| crystal | space group | theory | net moment [μB/atom] |
|---|---|---|---|
| Al5Co6Ge | Cmmm | AM05 | 0.10 |